Simulation summary

Compound	Space group	System	Theory	Remark	Result
sinoite (disilicon dinitride oxide)	-	phosphorus on the silicon site next to hydrogen in an interstitial position, spin-1/2 center with charge +1 and roughly C1 symmetry	PBEsol on HSE06 geometries	this charge is never the stable one	spin population summed over all H atoms 0.82 electrons; spin population summed over all N atoms 0.11 electrons; spin population summed over all O atoms 0.06 electrons; spin population summed over all P atoms 0.00 electrons; spin population summed over all Si atoms 0.01 electrons
beta-silicon carbide	-	platinum on the carbon site, charge state +1, 1 unpaired electron, free-carrier scattering neglected, defect concentration 1 × 10²⁰ cm⁻³	PBEsol (partly with r2SCAN force constants) + T-matrix and Boltzmann transport	the same calculation in r2SCAN missed its lab check on dopants that give free carriers; the defect's scattering is probably a little low; leaves out scattering by the defect's spin or reorientation; from a small supercell, whose images affect the defect strongly; rough, as it relaxed to another structure than r2SCAN's; that move may be an artifact of one k-point; rough, as its distortion may be an artifact of one k-point	κL (300 K, boundary MFP 20 nm) 28.2 W m-1 K-1; κL (300 K, boundary MFP 100 nm) 60.3 W m-1 K-1; κL (300 K, boundary MFP 1000 nm) 94.8 W m-1 K-1
gas-phase dissociative electron attachment e⁻ + LaCl2(NMe2) → LaCl2 + NMe2⁻	-	-	PBE0-D3(BJ)//ωB97X-D3(BJ)	not checked against measurements	thermochemical threshold at 0 K 3.20 eV
non-crystalline In–Ga–Zn oxide with [In]:[Ga]:[Zn] = 3:1:1	-	hydroxyl's O at interstitial H (charge +1)	LAK with a full core hole on r2SCAN geometries	such values missed their lab check; a learned potential made the glass; some sites include a lasting rearrangement of the glass	centroid energy Ec of the O K-edge X-ray absorption spectrum (integration window 528–548 eV, 1 eV broadening, measured ZnO peak as energy calibrant, largest value for 16 sites) 539.56 eV; site-to-site variation (1σ) in the O K-edge XAS centroid energy across 16 sites 0.25 eV; O K-edge XAS onset shift vs. the same atom without the defect (mean of 16 sites) 1.96 eV; ΔE_onset (O K-edge XAS, same atom with defect minus without, min over 16 sites) 1.02 eV; maximum signed shift among 16 sites of the O K-edge NEXAFS onset from that of the same atom in the defect-free cell 2.47 eV; 1σ width of the distribution of O K-edge absorption onset shifts over 16 sites 0.43 eV
gaseous ScCp3	-	10 Pa in 100 Pa of N2	unimolecular rate theory on r2SCAN-D4//PBE0-D3(BJ)	the same calculation in ωB97M-V missed its lab check on main-group rates	log10 of an upper bound on the total one-step unimolecular decomposition rate in s⁻¹ at 100 °C -18.5; log10 of an upper bound on the total one-step unimolecular decomposition rate in s⁻¹ at 200 °C -10.0; log10 of an upper bound on the total one-step unimolecular decomposition rate in s⁻¹ at 300 °C -4.6; log10 of an upper bound on the total one-step unimolecular decomposition rate in s⁻¹ at 400 °C -0.7; lower bound on the temperature at which the total one-step unimolecular decomposition rate reaches 0.01 s⁻¹ 365 °C
wurtzite gallium(III) nitride	-	cobalt in an interstitial position, total spin moment of 3 μB in the +2 charge state and 2 μB in the +1 charge state	DFT-r2SCAN	such values missed their lab check	E(q = +2, Req of q = +1) − E(q = +2, Req of q = +2) 0.53 eV; mean number of phonons emitted (Huang–Rhys factor) on relaxing in charge state +2 from the charge +1 geometry 12; effective vibrational energy ħΩ of the charge +2 state along the +2/+1 configuration coordinate 39 meV; E(q = +1, Req of q = +2) − E(q = +1, Req of q = +1) 0.54 eV; mean number of phonons emitted (Huang–Rhys factor) on relaxing in charge state +1 from the charge +2 geometry 12; effective vibrational energy ħΩ of the charge +1 state along the +2/+1 configuration coordinate 39 meV
amorphous Si3N4 film surface with NH2 and NH site densities of 4.3 and 4.3 nm⁻², respectively	-	MoCl5 adsorbed on a full inhibitor layer of octylphosphonic acid (bound by OctPO3H2 + NH2* → PC8H18O3* + NH3; 4.3 per nm²), less one molecule per cell,, lateral cell area 1.16 nm², under 10 Pa of gas	transition-state theory on rev-vdW-DF2//r2SCAN+rVV10	not checked against measurements; one patch of a glass that a learned potential made; the reference layer relaxed to a lower form; the slab has a lower form; with estimated vibrations	log10(equilibrium coverage) of the molecularly adsorbed species at 400 °C, as a fraction of sites and with reactions neglected -10.1
gaseous IrO2F	-	name: fluorodioxoiridium	r2SCAN-D4//ωB97X-D3(BJ)	not checked against measurements; the double hybrid and the other functionals disagree	vertical IE 10.69 eV
Ti(NMe2)4 adsorbed on bare Cu(111)	-	molecularly adsorbed at 0.67 per nm²	vdW-DF2	the same calculation in r2SCAN+rVV10 missed its lab check	E_ads (negative for stable adsorption) -0.73 eV
Ru(0001) slab with an ordered (2×2) overlayer of O adatoms in threefold hcp positions (¼ monolayer)	-	O atom (in O2; bonded to O, and to 2 Ru of the surface) of reacted O3 (split into O (on Ru) and O2 (on Ru)), θ = 0.99 nm⁻²	PBEsol ΔSCF on r2SCAN+rVV10 geometries	not checked against measurements; other products may be lower	core-level O 1s binding-energy shift (relative to O bonded to 2 O in gaseous O3, after adding the adsorbate-free surface's work function) -10.45 eV
Ir(111)-(2×2)-O (θ = 1/4, fcc sites)	-	N atom (in C6H14NSi; bonded to 2 C and Si) of reacted SiH3(NiPr2) (split into C6H14NSi (on Ir and O), 2 × H (on Ir) and OH (with O from the slab, with no bond to the surface)), θ = 0.98 nm⁻²	RPBE ΔSCF on r2SCAN+rVV10 geometries	its lab check passed, but had no case like this; other products may be lower	Fermi-referenced N 1s XPS binding energy calibrated to a single measured peak 397.45 eV
Al(C2H5)3Br* -> Al(C2H5)3* + Br* on γ-TiAl(110) with Al termination	-	-	harmonic transition-state theory on RPBE//rev-vdW-DF2	-	log10 kf(200 °C) in s⁻¹ 8.4; log10 kf(300 °C) in s⁻¹ 9.3; log10 kf(400 °C) in s⁻¹ 9.8; 300 °C reverse rate constant per site at unit coverages, log10(k/s⁻¹) 12.2
B2 YCd	Pm-3m, No. 221	r2SCAN-relaxed structure	r2SCAN + SOC	-	⟨vF⟩ 4.98 ×10⁵ m/s
first intermediate in the aqueous cleavage of the Si-N bond of Si(NHSiH3)2F-NHSiH3 (a cluster model of silicon nitride) by water (helped by H2PO4⁻)	-	3 further explicit waters, etchant at 1 mol/L, associative path; at this point: adduct	ωB97M-V/SMD//B3LYP-D4	-	Si(central)–N(leaving) Wiberg index 0.73; intrinsic atomic orbital partial charge on the central silicon atom 1.76 e; IAO partial charge of the leaving nitrogen atom -1.15 e; Wiberg index of the Si–O bond just formed 0.41
HCl(ads) + O(ads) → OH(ads) + Cl(ads) on Si-terminated TaSi2(10-12)	-	-	harmonic transition-state theory on r2SCAN+rVV10//rev-vdW-DF2	the same calculation in rev-vdW-DF2 missed its lab check on barriers; the surface itself rearranges	base-10 logarithm of the per-site forward rate constant in s⁻¹ at 200 °C and unit coverages 8.6; base-10 logarithm of the per-site forward rate constant in s⁻¹ at 300 °C and unit coverages 9.0; base-10 logarithm of the per-site forward rate constant in s⁻¹ at 400 °C and unit coverages 9.3; 300 °C reverse rate constant per site at unit coverages, log10(k/s⁻¹) 3.0
Si(110), with one F on each top Si atom	-	etch step (*Si)SiF3 + *Si-F → *Si-*Si + SiF4(g) (SiF4 leaving, with a neighbour's F; once the site has reacted with 2 F2), 1.25 nm² cell	RPBE//r2SCAN+rVV10	r2SCAN+rVV10 missed its lab check on barriers; a higher saddle may lie on the way; may include the relief of strain in an etched pit; the saddle covers only a later part of the step; the saddle covers only part of the step	energy barrier for the back reaction from the adsorbed product complex 2.99 eV
amorphous SiO2 surface bearing 4.1 OH groups per nm²	-	reaction O-H* + O-Hf(OMe)3* → (O)2Hf(OMe)2* + MeOH (later ligand exchange; following O-H* + Hf(OMe)4 → O-Hf(OMe)3* + MeOH; the grafted Hf is bonded to one O and two OH of the surface), 1.45 nm² supercell	RPBE//r2SCAN+rVV10	r2SCAN+rVV10 missed its lab check on barriers; one patch of a glass that a learned potential made	ΔE‡ 0.34 eV; reverse barrier height with respect to the products in their adsorbed state 0.21 eV; overall barrier height, largest energy difference between any state and a later, higher one, counting desorption 0.34 eV
nickel monoaluminide	Pm-3m, No. 221	tin on the aluminum site	PBEsol + defect scattering theory	not checked against measurements	specific residual resistivity (dilute limit) 0.708 μΩ cm per at.%
gaseous Hf(OMe)4(CO)	-	name: carbonyltetramethoxohafnium	ωB97X-D3(BJ)	-	Hirshfeld atomic charge of Hf 0.81 e; lowest charge on any coordinated methoxy group from Hirshfeld population analysis -0.24 e; maximum Hirshfeld charge among the OMe ligands -0.22 e; total Hirshfeld charge of the carbon monoxide ligand 0.11 e
hydroxylated (111)-oriented slab of bixbyite In2O3 with 3.4 bridged OH groups per nm²	-	Hf atom (in C6H18HfN3; bonded to 3 N, and to 2 O of the surface) of the adsorbed product of the step O-H* + Hf(NMe2)4 → O-Hf(NMe2)3* + HNMe2, θ = 0.56 nm⁻²	r2SCAN on r2SCAN+rVV10 geometries	the product may have lower forms	initial-state Bader charge of Hf (no core hole) 2.45 e; Bader charge of Hf with the core hole (hole charge included) 2.48 e; number of electrons gained by the adsorbate on core-hole formation from Bader analysis, which overestimates the charge transfer 0.30
gaseous OPh	-	name: phenoxyl radical	ωB97M-V//ωB97X-D3(BJ)	-	C 2p character of the added electron's orbital in the geometry-optimised anion 66 %; O 2p character of the added electron's orbital in the geometry-optimised anion 33 %; RMS orbital radius of the additional electron in the relaxed negative ion 2.1 Å
wurtzite Al0.83Sc0.17N with Y on 12.5% of the cation sites	-	stress-free, one quasi-random Al34Sc8Y6N48 cell, uniform polarization reversal through the layered hexagonal structure	DFT-PBEsol	not checked against measurements	transition-state energy for polarization switching, relative to the initial polar state 104.7 meV per formula unit; energy of the switched state relative to the initial state, with the dopant sites unchanged -0.7 meV per formula unit
SiHF3* on Si/Ti-terminated Ti5Si3(0001)	-	-	detailed balance with unit sticking on optB88-vdW//rev-vdW-DF2	the same calculation in rev-vdW-DF2 missed its lab check on binding energies; the program warned about an electronic state	desorption rate constant at 200 °C, log10(k/s⁻¹) -2.2; desorption rate constant at 300 °C, log10(k/s⁻¹) 1.1; desorption rate constant at 400 °C, log10(k/s⁻¹) 3.4
N(CH3)2 adsorbed on Al/Co-terminated CoAl(110)	-	supercell area of 0.91 nm²	r2SCAN+rVV10//rev-vdW-DF2	not checked against measurements; the slab's lower magnetic state isn't used	mean energy of formation per adspecies at a surface density of 1.1 nm⁻², relative to CH4(g), NH3(g) and H2(g) 1.28 eV; mean energy of formation per adspecies at a surface density of 2.2 nm⁻², relative to CH4(g), NH3(g) and H2(g) 1.26 eV; mean energy of formation per adspecies at a surface density of 3.3 nm⁻², relative to CH4(g), NH3(g) and H2(g) 1.33 eV; mean energy of formation per adspecies at a surface density of 4.4 nm⁻², relative to CH4(g), NH3(g) and H2(g) 1.32 eV